Calculated properties

Cu4HgS5 in I-4, No. 82 by DFT-PBEsol -> energy of formation -0.19 eV per atom
Cd4CuO5 in R3m, at 8 GPa by DFT (r2SCAN) -> lattice constant a 3.428 Å, lattice constant c 42.56 Å, density 6.822 g/cm³, mean distance to the nearest neighbour 2.073 Å, mean distance from the Cu site to its 4 nearest neighbours 1.975 Å